Calculated properties

Q: What does r2SCAN+U give for the (0001) surface plane of CaMoF6 (R-3) (outermost layer Ca, subsurface 3 F, from the bulk band edges)?
A: The E_vac − E_CBM is 5.68 eV.

Task: estimate the r2SCAN meta-GGA result for the (001) surface of Sr2Cu2S3 (C2/m) (ending in S over Cu).
Answer: S surface-atom displacement along the outward normal, referenced to the slab center -0.04 angstrom

Q: What does HSE06 hybrid DFT give for the V_Ga–Be_Ga center in CuAu-I ordered InGaAs2 (ordered alloy structure) (remark: Be_Ga–v_Ga can rearrange into a lower defect; v_Ga can rearrange into a lower defect)?
A: The E_bind (energy released on pairing) for (Be_Ga-V_Ga)′′ from Be_Ga′ + V_Ga′ is -0.15 eV and the E_bind (energy released on pairing) for (Be_Ga-V_Ga)′′′ from Be_Ga′ + V_Ga′′ is -0.31 eV.

Q: What does r2SCAN with HSE06 band edges give for V_Zn in defect chalcopyrite ZnGa2Se4?
A: The ε(1-/2-) − E_v is 1.10 eV and the E_c − ε(1-/2-) is 1.41 eV.

Task: estimate the r2SCAN meta-GGA result for the (0001) surface of ErNi4B (P6/mmm) (ending in ErNi2 over 3 Ni).
Answer: E_vac − E_F 4.34 eV

Task: estimate the r2SCAN meta-GGA result for a random alloy of Mg0.875Cr0.125S (Fm-3m).
Answer: heat of formation -1.56 eV/atom

Task: estimate the r2SCAN meta-GGA result for the (10-10) surface plane of Na6CoSe4 (P63mc) (outermost layer Na, subsurface 2 Na).
Answer: Na surface-atom displacement along the outward normal, referenced to the slab center -0.30 angstrom

Task: estimate the HSE06 hybrid DFT result for the (10-10) surface plane of MgNH (P6/m) (outermost layer H, subsurface MgN, from the bulk band edges).
Answer: ionization potential (IP) 5.15 eV